Calculations on PbAu3Pd4 (space group I4/mmm, #139) with r2SCAN meta-GGA yield a shear modulus μ of 32 GPa and a Young's modulus E of 90 GPa.
With r2SCAN meta-GGA, we obtain for AuHf48Mg15N16 (space group Fmm2, #42) an atomic volume of 17.7 A^3/atom.
Calculations on the (010) surface of V6O11 (space group P-1) with r2SCAN+rVV10 yield a work function φ of 4.77 eV.
With HSE06 hybrid DFT, we obtain for AlSbO3 (space group R-3, #148) a calculated Eg^dir of 4.74 eV.
With r2SCAN meta-GGA, we obtain for Ti3Si2 (space group P4/mbm, #127) a crystallographic density Dx of 4.38 g/cm3, an energy above the lowest-energy combination of other phases of 13 meV atom⁻¹, a crystal binding energy relative to isolated atoms of 5.46 eV atom⁻¹ and a total DOS at the Fermi energy of 0.75 per eV per atom.
With r2SCAN meta-GGA, we obtain for a C_{i} center in Ni4Mn (space group I4/m, #87) a binding energy for single-C insertion of -1.02 eV, a ΔV_rel(C_i) of 7.1 Å3 and a change in the cell's net magnetic moment due to a single carbon interstitial of -2 μB.
With an optimally tuned hybrid (PBE-based, with a spin-orbit correction), we obtain for CsSbSe2 (space group P2_1/c, #14) a calculated energy difference ΔEg between the smallest direct and fundamental band gaps using the optimally tuned (OT) hybrid of 0.26 eV.
With r2SCAN+rVV10, we obtain for Y2SiP(101) (space group Cmcm, #63) a work function φ of 3.56 eV.
With r2SCAN+U, we obtain for YCoW2O8 (space group P-1) (remark: the magnetic order is undecided) a total magnetic moment per atom of 0.17 μB/atom.
Calculations on a (110) slab of BaSi2 (barium disilicide) (space group I4_1/amd, #141) with r2SCAN meta-GGA yield a work function φ of 2.96 eV.
Calculations on Ag2GeSeS2(100) (space group Cmc2_1, #36) with r2SCAN+rVV10 yield a depth of the conduction band minimum below the vacuum level in semilocal DFT of 4.67 eV and a semilocal ionization energy of 5.57 eV.
With r2SCAN meta-GGA, we obtain for a (110) slab of Dy2Sn2O7 (dysprosium stannate) (space group Fd-3m, #227) (remark: 4f levels left out) a depth of the conduction band minimum below the vacuum level in semilocal DFT of 2.86 eV and a semilocal ionization energy of 6.47 eV.